DFT results

Crystal; Space group; Case; Functional; Remark; Average bond length change upon relaxation from the ideal cut [%]; max. NW cross-sectional width (nucleus to nucleus) [Å]
hexagonal ruthenium; P63/mmc, No. 194; free-standing [2-1-10] nanowire (d = 0.8 nm), 10 atoms per period; r2SCAN; magnetic here, unlike the bulk, perhaps spuriously; -2.4; 7.2
cubic ruthenium aluminide; Pm-3m, No. 221; free-standing [110] nanowire (d = 1.2 nm), 36 atoms per unit cell, composition Al18Ru18; r2SCAN; magnetic here, unlike the bulk, perhaps spuriously; -1.4; 10.9
orthorhombic titanium monosilicide; Pnma, No. 62; free-standing [100] nanowire (d = 0.59 nm), 12 atoms per unit cell, composition Ti6Si6; r2SCAN; "partly reconstructed from the ideal cut; magnetic here, unlike the bulk, perhaps spuriously"; 3.2; 5.2
orthorhombic platinum silicide; Pnma, No. 62; free-standing [010] nanowire (d = 1.03 nm), 20 atoms per unit cell, composition Pt10Si10; r2SCAN; -; -1.4; 9.2
cubic nickel disilicide; Fm-3m, No. 225; free-standing [110] nanowire (d = 0.63 nm), 9 atoms per unit cell, composition Ni3Si6; r2SCAN; -; -2.6; 4.5
tetragonal molybdenum disilicide; I4/mmm, No. 139; free-standing [110] nanowire (d = 0.58 nm), 9 atoms per unit cell, composition Mo3Si6; r2SCAN; partly reconstructed from the ideal cut; -0.1; 5.1
cubic tantalum; Im-3m, No. 229; free-standing [111] nanowire (d = 0.57 nm), 4 atoms per period; r2SCAN; "partly reconstructed from the ideal cut; magnetic here, unlike the bulk, perhaps spuriously"; -3.3; 4.1
tetragonal copper dialuminide; I4/mcm, No. 140; free-standing [100] nanowire (d = 0.8 nm), 21 atoms per unit cell, composition Al14Cu7; r2SCAN; -; -2.1; 7.1
orthorhombic titanium disilicide; Fddd, No. 70; free-standing [100] nanowire (d = 0.95 nm), a < b < c setting, 24 atoms per wire unit cell, composition Ti8Si16; r2SCAN; "partly reconstructed from the ideal cut; magnetic here, unlike the bulk, perhaps spuriously"; 0.2; 8.1
hexagonal tantalum nitride; P-6m2, No. 187; free-standing [10-10] nanowire (d = 0.46 nm), 8 atoms per unit cell, composition Ta4N4; r2SCAN; partly reconstructed from the ideal cut; -0.9; 4.5
cubic PtAl; P213, No. 198; free-standing [111] nanowire (d = 0.42 nm), 8 atoms per unit cell, composition Al4Pt4; r2SCAN; partly reconstructed from the ideal cut; -1.3; 4.0
cubic rhodium aluminide; Pm-3m, No. 221; free-standing [110] nanowire (d = 0.98 nm), 24 atoms per unit cell, composition Al12Rh12; r2SCAN; -; -1.5; 8.8
hexagonal tungsten carbide; P-6m2, No. 187; free-standing [2-1-10] nanowire (d = 1.09 nm), 26 atoms per unit cell, composition W13C13; r2SCAN; magnetic here, unlike the bulk, perhaps spuriously; -2.3; 10.1
cubic molybdenum; Im-3m, No. 229; free-standing [111] nanowire (d = 0.6 nm), 5 atoms per period; r2SCAN; -; -5.0; 4.6
Au; Fm-3m; free-standing 0.99 nm diameter [111] nanowire, 31 atoms per repeat; r2SCAN; -; -1.2; 8.4
cubic rhodium; Fm-3m, No. 225; free-standing [111] nanowire (d = 1.06 nm), 42 atoms per period; r2SCAN; magnetic here, unlike the bulk, perhaps spuriously; -1.4; 9.4
hexagonal osmium; P63/mmc, No. 194; free-standing [10-10] nanowire (d = 0.95 nm), 24 atoms per period; r2SCAN; magnetic here, unlike the bulk, perhaps spuriously; -2.1; 8.1
cubic scandium trialuminide; Pm-3m, No. 221; free-standing [111] nanowire (d = 0.46 nm), 7 atoms per unit cell, composition Al5Sc2; r2SCAN; "partly reconstructed from the ideal cut; magnetic here, unlike the bulk, perhaps spuriously"; 2.6; 4.0
Cu; Fm-3m; free-standing 1.68 nm diameter [100] nanowire, 69 atoms per repeat; r2SCAN; -; -0.6; 15.7
cubic niobium; Im-3m, No. 229; free-standing [111] nanowire (d = 0.49 nm), 3 atoms per period; r2SCAN; magnetic here, unlike the bulk, perhaps spuriously; -6.8; 2.3
cubic titanium nitride; Fm-3m, No. 225; free-standing [100] nanowire (d = 0.59 nm), 12 atoms per unit cell, composition Ti6N6; r2SCAN; -; -1.8; 4.7
tetragonal dimolybdenum nitride; I41/amd, No. 141; free-standing [001] nanowire (d = 0.48 nm), 12 atoms per unit cell, composition Mo8N4; r2SCAN; magnetic here, unlike the bulk, perhaps spuriously; -0.9; 3.3
cubic iridium; Fm-3m, No. 225; free-standing [100] nanowire (d = 0.65 nm), 9 atoms per period; r2SCAN; magnetic here, unlike the bulk, perhaps spuriously; -3.0; 5.1